Computed values

DFT (r2SCAN) gives Zr₂PtAl (Amm2, orthorhombic) an electric field gradient Vzz at Al of 2.37 ×10²¹ V/m², an asymmetry parameter of the electric field gradient at Al of 0.24, a magnitude of CQ(Al) of 8.40 MHz and a position of the highest-frequency peak in the aluminum NQR spectrum of 2.49 MHz.
DFT (r2SCAN) predicts that ScPd₅Sn (P4/mmm, tetragonal) has an electric field gradient Vzz at Sc of -0.53 ×10²¹ V/m², an asymmetry parameter of the electric field gradient at Sc of 0.00, a magnitude of CQ(Sc) of 2.84 MHz, a position of the highest-frequency peak in the scandium NQR spectrum of 0.609 MHz, an electric field gradient Vzz at Sn of -5.25 ×10²¹ V/m² and an asymmetry parameter of the electric field gradient at Sn of 0.00.